DFT (PBEsol) predicts that the Pd4Ag(001) surface (space group Immm) (film 13.8 angstroms in thickness) has a surface energy of 2.0 J/m². r2SCAN+D3(BJ)-ATM+SOC gives a two-dimensional crystal of SiSbSe3 (space group R-3) (N = 2 layers) a calculated band gap of 1.1 eV. DFT (PBEsol) predicts that neutral H at an interstitial site (H_i) in K2MgCl2I2 (space group I4/mmm) (35-site supercell, all Δμ = 0 relative to the elemental phases) has a formation energy of 2.2 eV. r2SCAN+D4 gives Cl substituting for S (Cl_S) (next to 4 Cd) in MgCd4S2Se3 (space group Cm) (substituted fraction x = 1/6) (remark: doubtful) a substitution energy of 0.7 eV. DFT-LDA gives the SnGe3(100) surface (space group C2) (10.4 Å film with H-terminated surfaces) (remark: doubtful: it includes the strain energy of another functional's geometry) a surface energy relative to the bulk and H2 molecules of 0.237 J/m². HISS predicts that LaRuAsO (space group P4/nmm) has a density of states within about 0.4 eV of the Fermi level of 0.198 states/eV per atom. DFT-LDA gives Au substituting for Cu (next to 2 Al, 6 Cu, 2 Nb and 2 Ta) in TaNbCu3Al3 (space group P4mm) (1 in 12) a density of states within about 0.4 eV of the Fermi level of 0.557 states/eV per atom. HSE06 hybrid DFT gives a neutral Pd-on-Ge antisite (Pd_Ge) in Ca2Pd6Ge3 (space group P31m) (33-site supercell, all Δμ = 0 relative to the elemental phases) (remark: doubtful: it includes the strain energy of another functional's geometry) a formation energy of 1.2 eV. HSE06 hybrid DFT predicts that Sr2AcYO4I2 (space group Amm2) (remark: doubtful: the cell and its end members may not have kept one structure) has an energy of mixing from SrAcO2I and SrYO2I in the I4mm structure of -4.851 meV/atom. r2SCAN+D3(BJ) predicts that Y substituting for Ba (Y_Ba) in BaSrSi (space group Pnma) (substituted fraction x = 1/8) has a net spin moment of the cell of 0.926 μB and a largest spin moment on one atom of 0.147 μB. DFT (PBEsol) gives the Mg5Rh6Sn(010) surface (space group Cmmm) (film 6.6 angstroms in thickness) a surface energy of 1.8 J/m². HSE12 gives the (110) surface of Ti4MoCo3 (space group P4/mmm) (6.4 Å film) a calculated band gap of 0.0 eV. r2SCAN+D3(BJ)-ATM gives Li2BaGeO4 (space group I-42m) (remark: doubtful: it includes the strain energy of another functional's geometry) a formation energy of -2.4 eV per atom. DSH predicts that a neutral native O interstitial (O_i) in Ac2O3 (space group P-3m1) (supercell size: 30 atoms) has a calculated widest gap near the Fermi level of 6.097 eV and a calculated gap between filled and empty levels of 6.097 eV. HSE06 hybrid DFT predicts that a neutral vacant La site (Va_La) in La2Ir4GeAs3 (space group P-4m2) (supercell size: 30 atoms) has a density of states within about 0.4 eV of the Fermi level of 0.367 states/eV per atom. DFT-LDA gives a two-dimensional crystal of SnTeS4 (space group P2/m) (N = 2 layers) an electron affinity of 5.4 eV. r2SCAN meta-GGA gives a sheet of Nb2AgF12 (space group P-1) (2 layers) a calculated band gap of 0.0 eV. HISS gives the WPd5Cu4(110) surface (space group P4/mmm) (film 7.9 angstroms in thickness) a work function of 4.8 eV. DFT (PBEsol) gives the (11-20) surface of Li3AcBi2 (space group P-3m1) (4.8 Å film) an ionization potential of 3.7 eV. rSCAN gives the Y2Ga2Se(11-20) surface (space group R-3m) (film 4.1 angstroms in thickness) a work function of 3.8 eV. HLE17 gives Ir substituting for Si (Ir_Si) in ε-FeSi (space group P213) (doped with 12.5% iridium) (remark: doubtful: the moment doesn't fit the electron count, so bands are partly filled on this k-mesh) a net spin moment of the cell of 14.38 μB and a largest spin moment on one atom of 2.367 μB. MS-B86bl predicts that a neutral vacant Pd site (Va_Pd) (11-fold site) in MnPd5As (space group P4/mmm) (supercell size: 28 atoms) has a density of states within about 0.4 eV of the Fermi level of 0.353 states/eV per atom, a spin polarisation near the Fermi level of 25.26 %, a net spin moment of the cell of 18.25 μB and a largest spin moment on one atom of 4.198 μB. DFT (PBEsol) gives ScInLa2Se6 (space group Pm) a hole mass (harmonic mean over directions) of 0.459 m_e. DFT (PBEsol) predicts that Cu substituting for Pb (Cu_Pb) in PbCd3SSe3 (space group Pmm2) (substituted fraction x = 1/4) has a substitution energy of 0.3 eV.